Calculated properties

Ca₂VO₃ [P-3m1, trigonal], temperature: 300, grain: 20, mass of: Ca, mass: 24.3 by Boltzmann equation in r²SCAN+U, with Ca's mass set to 24.3 → mean width of the phonons, as a share of their frequency, at 300 K by the Boltzmann equation in r2SCAN+U, with one element's mass changed 0.66 %, share of the lattice thermal conductivity that is tunnelling between modes at 300 K by the Boltzmann equation in r2SCAN+U, with one element's mass changed 0.79 %, share of the heat-carrying phonons' scattering that is by four-phonon collisions at 300 K by the Boltzmann equation in r2SCAN+U, with one element's mass changed 9.4 %, free path beyond which half of the heat is carried at 300 K by the Boltzmann equation in r2SCAN+U, with one element's mass changed 30.2 nm
MoPd₈ [I4/mmm, tetragonal] by r²SCAN → net moment 0.00 μB per atom